Computed values

compound & space group & case & theory & energy of formation [eV] \\
\hline
tetragonal calcium platinum germanide CaPt$_4$Ge$_2$ & P4$_2$/mnm & neutral antisite Pt on the Ge sublattice, supercell size: 28 atoms, reference: pure elements & r²SCAN & 1.2 \\